the cleavage of the Si–O bond in the borosilicate glass model cluster Si(OH)3–OB(OH)2 by aqueous HF in the presence of H3O⁺ (extra explicit H2O: 3, etchant: 1 mol/L, preassociated, mechanism: associative) was studied in ωB97M-V/C-PCM//B3LYP-D4 (remark: this method missed its lab check), where its Gibbs energy barrier at 25 °C (largest rise from the reactants or any minimum reached first) equals 54.6 kJ/mol and its log10 of the Eyring rate per bond in s⁻¹ (25 °C, 1 mol/L of preassociated etchant) equals 3.2. the aqueous cleavage of the Si-Ge bond of Si(GeH3)F2-GeH3 (a cluster model of SiGe) by F⁻ (3 further explicit waters, etchant at 1 mol/L, an alternative to the lowest path found, associative path) was studied in r2SCAN-D4/SMD//B3LYP-D4 (remark: this method missed its lab check; rough, as a constrained structure stands in for a saddle; ωB97M-V's barriers for Ge and SiGe are far above those from measured etch rates), where its Gibbs energy barrier at 25 °C (largest rise from the reactants or any minimum reached first) equals 41.9 kJ/mol. Within LC-ωPBE-D3(BJ)/SMD//B3LYP-D4, the aqueous reaction Si(NH2)2NH(SiH2NH) (ring cluster model of silicon nitride) + HF2⁻ with Si–N cleavage at Si(NH2)2-NH (3 additional explicit water molecules, 1 M etchant, associative pathway, not the lowest path found) (remark: this method missed its lab check; ωB97M-V's Si-N barriers are far below those from measured etch rates) is found to have a Gibbs energy barrier at 25 °C (largest rise from the reactants or any minimum reached first) of 37.9 kJ/mol. the aqueous cleavage of the In-O bond of In(OH)2(H2O)-OSn(OH)3 (a cluster model of an oxide of In, Ga, Zn or Sn, such as IGZO or ITO) by HF with H3O⁺ (via initial addition of the incoming ligand to the metal, 1 M etchant as a preformed complex, 3 added explicit waters) was studied in PBE0-D3(BJ)/SMD//B3LYP-D4 (remark: this method missed its lab check; the metal has fewer neighbors than in many solids, so may react far more easily than its film; the metal may hold too few waters; ωB97M-V's barriers on metals are below measured ones; forms with a further bridge, which can be much lower, were left out), where its Gibbs energy barrier at 25 °C (largest rise from the reactants or any minimum reached first) equals 46.1 kJ/mol and its log10 of the Eyring rate per bond in s⁻¹ (25 °C, 1 mol/L of preassociated etchant) equals 4.7. Si–N bond cleavage in the silicon oxynitride cluster model Si(OSiH3)3-NHSiH3 by H3PO4 in aqueous solution (3 added explicit waters, c(etchant) = 1 mol/L, along the associative path) was studied in r2SCAN-D4/SMD//B3LYP-D4 (remark: this method missed its lab check; ωB97M-V's Si-N barriers are far below those from measured etch rates), where its Gibbs energy barrier at 25 °C (largest rise from the reactants or any minimum reached first) equals 57.1 kJ/mol and its log10 of the Eyring rate per bond in s⁻¹ (25 °C, 1 mol/L of etchant) equals 2.8. Within PBE0-D3(BJ)/SMD//B3LYP-D4, the aqueous cleavage of the Si-O bond of Si(OH)2F-OSiH3 (a cluster model of SiO2) by HCl (3 further explicit waters, etchant at 1 mol/L, its parts already together, a second alternative to the lowest path found, associative path) (remark: this method missed its lab check) is found to have a Gibbs energy barrier at 25 °C (largest rise from the reactants or any minimum reached first) of 91.8 kJ/mol. Within r2SCAN-D4/SMD//B3LYP-D4, the aqueous cleavage of the Sn-O bond of Sn(OH)3-OSn(OH)2CH3 (a cluster model of a tin-oxo resist) by OH⁻ (3 additional explicit water molecules, 1 M etchant, hydrolysis) (remark: this method missed its lab check; the metal has fewer neighbors than in many solids, so may react far more easily than its film; the metal may hold too few waters; ωB97M-V's barriers on metals are below measured ones; forms with a further bridge, which can be much lower, were left out) is found to have a Gibbs energy barrier at 25 °C (largest rise from the reactants or any minimum reached first) of 26.7 kJ/mol and a log10 of the Eyring rate per bond in s⁻¹ (25 °C, 1 mol/L of etchant) of 8.1. Within ωB97M-V/C-PCM//B3LYP-D4, the aqueous oxidation of the Si-Si bond of SiH-Si across the dimer of a nine-atom cage cut from Si(100) and capped with H (a cluster model of silicon) by H2O2 (with 3 extra explicit solvent waters and 1 molar etchant, an alternative (concerted oxidation) to the lowest-lying pathway found) (remark: this method missed its lab check) is found to have a Gibbs energy barrier at 25 °C (largest rise from the reactants or any minimum reached first) of 140.7 kJ/mol. Within ωB97M-V/C-PCM//B3LYP-D4, Si–Si bond rupture in aqueous medium with HF2⁻ as the etching species (silicon represented by the cluster Si(OH)3–SiH3) (3 added explicit waters, c(etchant) = 1 mol/L, along the associative path) (remark: this method missed its lab check) is found to have a Gibbs energy barrier at 25 °C (largest rise from the reactants or any minimum reached first) of 48.9 kJ/mol and a log10 of the Eyring rate per bond in s⁻¹ (25 °C, 1 mol/L of etchant) of 4.2. the aqueous cleavage of the Si-N bond of Si(NH2)3-NH2 (a cluster model of silicon nitride) by acid hydrolysis with H3O⁺ (3 further explicit waters, etchant at 1 mol/L, associative path) was studied in PBE0-D3(BJ)/SMD//B3LYP-D4 (remark: this method missed its lab check; ωB97M-V's Si-N barriers are far below those from measured etch rates), where its Gibbs energy barrier at 25 °C (largest rise from the reactants or any minimum reached first) equals 39.9 kJ/mol and its log10 of the Eyring rate per bond in s⁻¹ (25 °C, 1 mol/L of etchant) equals 5.8. the aqueous reaction in which the HO2⁻ anion oxidizes the germanium–silicon bond of the SiGe model cluster Ge(SiH3)2(OH)-SiH3 (3 more waters included explicitly, 1 mol dm⁻³ etchant, oxidation proceeds stepwise) was studied in r2SCAN-D4/SMD//B3LYP-D4 (remark: this method missed its lab check; ωB97M-V's barriers for Ge and SiGe are far above those from measured etch rates), where its Gibbs energy barrier at 25 °C (largest rise from the reactants or any minimum reached first) equals 21.3 kJ/mol and its log10 of the Eyring rate per bond in s⁻¹ (25 °C, 1 mol/L of etchant) equals 9.1. F⁻ attack on SiCl(OH)2-Cl in water with cleavage of the Si–Cl bond (3 added explicit waters, c(etchant) = 1 mol/L, along the associative path) was studied in r2SCAN-D4/SMD//B3LYP-D4 (remark: this method missed its lab check), where its Gibbs energy barrier at 25 °C (largest rise from the reactants or any minimum reached first) equals 32.7 kJ/mol and its log10 of the Eyring rate per bond in s⁻¹ (25 °C, 1 mol/L of etchant) equals 7.1.